Computed values

Task: estimate the hybrid DFT (HSE06) result for a neutral N vacancy in Sc3AlN2 in P63/mmc (48-atom cell).
Answer: electronic DOS in a window of about ±0.4 eV centered on the Fermi energy 0.296 states/eV per atom

Q: What does hybrid DFT (HSE06) give for Al substituting for Si in TaCoSi in Pnma (1 in 8)?
A: The electronic DOS in a window of about ±0.4 eV centered on the Fermi energy is 0.246 states/eV per atom.

Q: What does r²SCAN+SOC give for As1 C2 Hf4 Sb1 in P6̄m2, hexagonal?
A: The electronic DOS in a window of about ±0.4 eV centered on the Fermi energy is 0.417 states/eV per atom.

Task: estimate the HSEsol result for Hg incorporated on the Zn sublattice (HgZn) (next to 2 Ge and 1 Zn) in Ge1 La2 Zn3 in Pmm2, orthorhombic (1 in 12).
Answer: electronic DOS in a window of about ±0.4 eV centered on the Fermi energy 0.618 states/eV per atom

Task: estimate the hybrid DFT (HSE06) result for Au4 Ba3 Cu2 in C2/m, monoclinic.
Answer: electronic DOS in a window of about ±0.4 eV centered on the Fermi energy 0.327 states/eV per atom

Task: estimate the WC result for La1 Rh9 Sc2 in C2/m, monoclinic.
Answer: electronic DOS in a window of about ±0.4 eV centered on the Fermi energy 1.028 states/eV per atom

Task: estimate the optB88-vdW result for Ag1 Ba2 N1 Rh1 in P4/mmm, tetragonal.
Answer: electronic DOS in a window of about ±0.4 eV centered on the Fermi energy 0.430 states/eV per atom, Voigt–Reuss–Hill shear modulus 28.76 GPa, VRH Young's modulus 74.18 GPa, single-crystal elastic constant C11 95.58 GPa, single-crystal elastic constant C12 21.25 GPa and single-crystal elastic constant C13 26.83 GPa

Q: What does r²SCAN+D3(BJ) give for Sb incorporated on the Sn sublattice (SbSn) in a sheet of Nb1 S6 Sn2 (1 in 8)?
A: The electronic DOS in a window of about ±0.4 eV centered on the Fermi energy is 0.194 states/eV per atom.

Task: estimate the DFT (r2SCAN) result for the neutral Zr vacancy (VZr) (3-fold site) in In1 N2 Zr4 in Cmcm, orthorhombic (28-atom cell).
Answer: electronic DOS in a window of about ±0.4 eV centered on the Fermi energy 0.384 states/eV per atom

Q: What does hybrid DFT (HSE06) give for Pd incorporated on the Ni sublattice (PdNi) in Ni1 S1 Se1 in P2₁3, cubic (1 in 8)?
A: The electronic DOS in a window of about ±0.4 eV centered on the Fermi energy is 0.520 states/eV per atom.

Task: estimate the DFT (PBEsol) result for Pb substituting for Si in Ni3Si in Pm-3m (1 in 8).
Answer: electronic DOS in a window of about ±0.4 eV centered on the Fermi energy 0.663 states/eV per atom

Q: What does SG4 give for neutral Sc on the Pt site (ScPt) in Hf1 Pt1 Sc1 in Pnma, orthorhombic (24-atom cell)?
A: The electronic DOS in a window of about ±0.4 eV centered on the Fermi energy is 0.865 states/eV per atom.

Task: estimate the r²SCAN+SOC result for ordered Ta₁.₅Nb₁.₅WC₂ in P3m1, trigonal.
Answer: electronic DOS in a window of about ±0.4 eV centered on the Fermi energy 0.344 states/eV per atom

Q: What does HISS give for vanadium incorporated on the Mo sublattice in Co12 Mo2 Ti1 W1 in P6̄m2, hexagonal (1 in 6)?
A: The electronic DOS in a window of about ±0.4 eV centered on the Fermi energy is 0.322 states/eV per atom.

Q: What does r²SCAN+rVV10 give for Fe incorporated on the Co sublattice (FeCo) (site 4 of 5) in Co5 Pt7 in Cm, monoclinic (1 in 15)?
A: The electronic DOS in a window of about ±0.4 eV centered on the Fermi energy is 0.803 states/eV per atom, the spin polarisation in the vicinity of the Fermi level is -45.53 %, the total magnetic moment per cell is 38.49 μ_B and the max. atomic spin moment m_s is 3.270 μ_B.

Task: estimate the PBEsol+SOC result for a neutral Sc interstitial in CsScUSe5 in Cmcm (32-atom cell).
Answer: electronic DOS in a window of about ±0.4 eV centered on the Fermi energy 0.870 states/eV per atom, total magnetic moment per cell 8.525 μ_B, max. atomic spin moment m_s 1.985 μ_B and maximum on-site orbital magnetic moment (absolute value) 3.027 μ_B

Task: estimate the DFT (r2SCAN) result for Ni incorporated on the Au sublattice (NiAu) (site 1 of 2) in Au4 In1 Sb1 in P2/c, monoclinic (1 in 16).
Answer: electronic DOS in a window of about ±0.4 eV centered on the Fermi energy 0.357 states/eV per atom

Q: What does r²SCAN+D3(BJ)-ATM give for a neutral Zn interstitial (Znᵢ) in Pd1 Sr2 Zn1 in R3m, rhombohedral (28-atom cell)?
A: The electronic DOS in a window of about ±0.4 eV centered on the Fermi energy is 0.611 states/eV per atom.

Task: estimate the vdW-DF-cx result for Mo substituting for Hf (next to 6 Hf and 8 Mn) in Hf3Mn2Ir in P4/mmm (16.7% Mo).
Answer: electronic DOS in a window of about ±0.4 eV centered on the Fermi energy 0.522 states/eV per atom, total magnetic moment per cell 0.000 μ_B and max. atomic spin moment m_s 0.000 μ_B

Q: What does DFT (r2SCAN) give for Ge8 Si3 Sn3 in P1, triclinic?
A: The electronic DOS in a window of about ±0.4 eV centered on the Fermi energy is 0.055 states/eV per atom.

Task: estimate the DFT (r2SCAN) result for Al1 Cu2 La1 Mg1 in I4̄m2, tetragonal.
Answer: electronic DOS in a window of about ±0.4 eV centered on the Fermi energy 0.717 states/eV per atom

Task: estimate the r²SCAN+D3(BJ) result for O substituting for S in 1T-TaS2 in P-3m1 (25% O).
Answer: electronic DOS in a window of about ±0.4 eV centered on the Fermi energy 0.558 states/eV per atom

Task: estimate the DFT (r2SCAN) result for a neutral Sb interstitial (Sbᵢ) in La5 Sb6 Y1 in C2/m, monoclinic (36-atom cell).
Answer: electronic DOS in a window of about ±0.4 eV centered on the Fermi energy 0.194 states/eV per atom

Q: What does DFT (PBEsol) give for neutral Ni on the Ru site (NiRu) in Ga1 Mg1 Ni1 Ru1 in F4̄3m, cubic (32-atom cell)?
A: The electronic DOS in a window of about ±0.4 eV centered on the Fermi energy is 0.422 states/eV per atom.